Calculated properties

Al6P5As [No. 115]
functional: r2SCAN meta-GGA
atomic volume: 21 Å^3/atom

BaCa8As2P4 [P1]
functional: MACE-MPA-0 (machine-learned potential)
atomic volume: 29 Å^3/atom